First-principles data

| formula | symmetry | system | functional | remark | result |
|---|---|---|---|---|---|
| CaCdC₂O₆ | No. 148 | calcium-site silver, 1 in 4 | SCAN+rVV10 | - | cell spin magnetic moment 0.999 μB; max. atomic spin moment ms 0.419 μB |
| FrAsH | No. 12 | neutral hydrogen-site vacancy, 36-atom cell | PBEsol | doubtful: the moment doesn't fit the electron count, so bands are partly filled on this k-mesh | cell spin magnetic moment 0.750 μB; max. atomic spin moment ms 0.160 μB |
| titanium dioxide-II | No. 60 | titanium-site lutetium, 1 in 16 | PBEsol | doubtful | cell spin magnetic moment 0.213 μB; max. atomic spin moment ms 0.013 μB |
| Mg2TiO4 | P4122 | Au substituting for Mg (4-fold site), 1 in 8 | LDA | doubtful: the moment doesn't fit the electron count, so bands are partly filled on this k-mesh | cell spin magnetic moment 0.787 μB; max. atomic spin moment ms 0.324 μB |
| CSiO₄ | No. 4 | carbon-site aluminum, 1 in 4 | r2SCAN | - | cell spin magnetic moment 1 μB; max. atomic spin moment ms 0.211 μB |
| Ca₂LaRuO₆ | No. 7 | calcium-site strontium (6-fold site), 1 in 8 | r2SCAN+D3(BJ) | not the ground state | cell spin magnetic moment 12 μB; max. atomic spin moment ms 1.807 μB |
| Ga2GeO5 | Pnnm | Cd substituting for Ga (6-fold site), 1 in 8 | PBEsol+D3(BJ) | doubtful | cell spin magnetic moment 0.499 μB; max. atomic spin moment ms 0.105 μB |
| beta-selenium dioxide | - | oxygen-site hydrogen (site 3 of 3), 1 in 16 | r2SCAN+D3(BJ) | - | cell spin magnetic moment 1 μB; max. atomic spin moment ms 0.204 μB |
| elpasolite-type K₂LiFeF₆ | - | neutral lithium-on-iron antisite defect, 40-atom cell | TASK | - | cell spin magnetic moment 13 μB; max. atomic spin moment ms 3.999 μB |
| In₃Al₂NP₄ | No. 8 | neutral indium-site vacancy (next to 4 P), 30-atom cell | PBEsol | doubtful: the moment doesn't fit the electron count, so bands are partly filled on this k-mesh | cell spin magnetic moment 0.888 μB; max. atomic spin moment ms 0.171 μB |
| La₃ScO₆ | No. 148 | neutral scandium-site vacancy (site 2 of 2), 40-atom cell | r2SCAN | - | cell spin magnetic moment 3 μB; max. atomic spin moment ms 0.155 μB |
| magnesium acetylide | No. 136 | magnesium-site arsenic, 1 in 16 | DD-RSH-CAM | - | cell spin magnetic moment 1 μB; max. atomic spin moment ms 0.355 μB |
| Pb2CdSeTe2 | P-3m1 | As substituting for Te, 1 in 8 | PBEsol | doubtful | cell spin magnetic moment 0.259 μB; max. atomic spin moment ms 0.037 μB |
| Mg₂SnGeN₄ | No. 7 | neutral nitrogen-site vacancy (site 2 of 4), 32-atom cell | PBEsol | - | cell spin magnetic moment 0.996 μB; max. atomic spin moment ms 0.181 μB |
| ZrNb₂MoS₈ | No. 156 | niobium-site bismuth (site 1 of 2), 1 in 6 | HSEsol | doubtful | cell spin magnetic moment 3.779 μB |
| Cs₂SrMgBr₆ | No. 225 | strontium-site lanthanum, 25% La | PBEsol | doubtful: the moment doesn't fit the electron count, so bands are partly filled on this k-mesh | cell spin magnetic moment 0.750 μB; max. atomic spin moment ms 0.349 μB |